formula & space group & case & method & remark & result \\
\hline
zinc-blende ZnS & F4̄3m, cubic & Cl-vacancy pair (ClS–VS) & r²SCAN & the host may rearrange around Cl_S–v_S(0); the host may rearrange around Cl_S–v_S(-1) & transition level above valence band (0/-1) 2.15 eV \\
CdIn4As4S & R3m & S on As's site, site 3a at 0 0 0.95 & HSE & - & transition level above valence band (+1/0) 0.47 eV; transition level below conduction band (+1/0) 0.00 eV \\
orthorhombic silicon diarsenide & - & substitutional Te on the As site (TeAs), site 4h at 0.1 0.61 0.5 & r²SCAN+rVV10 with HSE06 band edges & further charges may be stable & transition level above valence band (+1/0) 1.02 eV; transition level below conduction band (+1/0) 0.48 eV \\
Ba₂Sn₃O₈ & C2/m, monoclinic & interstitial H atom (Hᵢ) & HSE & further charges may be stable & transition level above valence band (+1/0) 3.81 eV; transition level below conduction band (+1/0) 0.05 eV; transition level above valence band (0/-1) 3.85 eV; transition level below conduction band (0/-1) 0.01 eV \\